Simulation summary

crystal	case	functional	remark	result
gas-phase ion-pair formation e⁻ + SiMe2(NHtBu) → SiMe(NHtBu)⁺ + CH3⁻ + e⁻	-	B2GP-PLYP-D3(BJ)//ωB97X-D3(BJ)	not checked against measurements	0 K thermochemical threshold energy 9.42 eV
non-crystalline SiOₓ of composition x = 1.75 (Si$_{40}$O$_{70}$ cell)	reaction Si-Si + HF → Si-F + H-Si of one molecule with one Si-Si bond, at one 2.35 Å bond picked for a low product, with the attacked Si bonded to 3 O and 1 Si, and the leaving Si to 3 O and 1 Si at angles of 106°, 111° and 113° to the bond, with the molecule beside it, before it reacts	r2SCAN+rVV10	the glass is a bond-switching model	Si(attacked)–Si(leaving) distance 2.35 Å; distance of the molecule's fluorine atom from the attacked silicon atom 3.59 Å; internuclear distance r from the transferred H to the F of the attacking molecule 0.95 Å; distance d(Si–H) between the leaving and transferred atoms 3.91 Å
MgO	substitutional phosphorus on the oxygen site (P$_\text{O}$), total spin moment of 0 μB in the +5 charge state and 1 μB in the +4 charge state	DD-r2SCAN	it has rearranged away from the named sites; one charge is never the lowest (negative U); an unsure charge correction; the carrier changes its orbital on the way; one vibration describes it poorly; such barriers missed their lab check, and real ones can be far lower	E$_{b}$ (Marcus), electron capture, q = +5 0.58 eV; E$_{b}$,p (classical, CC diagram, q = +4 before capture) 0.04 eV; hole capture barrier from Marcus theory (initial charge state +4) 0.01 eV
Mo/Si-terminated tetragonal MoSi$_{2}$(110) with one Mo atom at 2.3 Å depth replaced by B	B displaced from the lattice site after relaxation	RPBE on rescaled rev-vdW-DF2 geometries	the same calculation in rev-vdW-DF2 missed its lab check on pure metals; metastable, as the impurity lies lower away from the site; reference state: metastable, as the impurity lies lower away from the site	energy of segregation from the corresponding site 4.6 Å deep to this site (negative if favorable) -0.88 eV